Task: estimate the DFT-r2SCAN result for Ca4Mg3 (space group No. 191).
Answer: bare Drude plasma energy 4.70 eV, lowest bare plasma energy over all polarisations 4.60 eV, energy of the lowest-lying plasmon 9.34 eV, −ε′/ε″ (633 nm) 3.3, solar absorptivity of the opaque material 17 % and T_vis of a 10 nm film 60 %